formula  symmetry  system  functional  remark  surface energy γ [J/m^2]
ErAgSn  P63mc  (10-13) surface  r2SCAN  -  1.20
rhombohedral bismuth scandium zirconium sulfide Bi16Sc15ZrS48  R3  (100) face  r2SCAN  -  0.65
tetragonal intermetallic Fe5Pd7  P4/mmm  (001) face  PBEsol  -  1.92
cubic intermetallic Li2MgIr  P-43m  (110) face  r2SCAN  -  1.10
ZrVCo  Amm2  (001) surface  r2SCAN  -  2.24
D03 Fe3Ge  -  (311) face  r2SCAN  -  1.77
triclinic barium copper oxide Ba8Cu8O19  P1  (1-11) face  r2SCAN  -  0.74
rhombohedral As2GeTe4  R3m  (0001) face  r²SCAN+rVV10  -  0.17
hexagonal intermetallic Hf2TaMn3  P6_3/mmc  (21-30) face  r²SCAN+rVV10  -  2.62
Y17Bi6ScO36  P1  (001) surface  r2SCAN  may be polar  1.10
monoclinic intermetallic Pd2PbBi  Cm  (22-1) face  r2SCAN  -  0.69
Mg3CdSe4  P-43m  (210) surface  r²SCAN+rVV10  -  0.83
Sr  Fm-3m  (111) surface  vdW-DF3-opt2  -  0.44
Fe2P-type palladium silicide  -  (11-21) face  PBEsol  -  1.61
orthorhombic zirconium iridium nitride Zr3IrN  Cmcm  (011) face  r2SCAN  -  1.99
Ag3InGa2Se6  I-4  (103) surface  r²SCAN+rVV10  -  0.48
Ir3Sn4  Pnma  (011) surface  r2SCAN  -  1.01
rhombohedral scandium sulfide Sc2S  R-3m  (10-14) face  r²SCAN+rVV10  -  1.00
tetragonal intermetallic YPdAg2  I4/mmm  (111) face  r2SCAN  -  1.25
C14 Nb2Ni3Si  -  (11-20) face  r2SCAN  -  2.56
hexagonal intermetallic HfTi2  P6/mmm  (11-21) face  r2SCAN  -  2.17
orthorhombic CdN2Si  Pna2_1  (110) face  r2SCAN  may be polar  1.92
tetragonal hafnium nickel silicide HfNi2Si3  I4/mmm  (001) face, NM calculation  r2SCAN  -  1.98
C15 HfW2  Fd-3m  (111) surface  r2SCAN  -  3.46
KAg15Ga16Se24S8  P1  (101) surface  r2SCAN  perhaps lowered by a distortion  0.49
orthorhombic intermetallic Au12ZnIn3  Pmm2  (001) face  r2SCAN  -  0.67
Ag8Mg16InGa7Te32  I-42m  (211) surface  r2SCAN  -  0.43
HfSb  P213  (100) surface  r2SCAN  -  1.10
La4Ni2Ru  I-42d  (001) surface, no spin  r2SCAN  -  0.80
orthorhombic manganese nickel arsenide MnNiAs  Pnma  (112) face  r2SCAN  -  1.01
monoclinic As3Cd2SbSn2  C2  (001) face  r²SCAN+rVV10  -  0.65
tetragonal As16Be8SiSn7  I-4  (100) face  r2SCAN  perhaps lowered by a distortion  0.88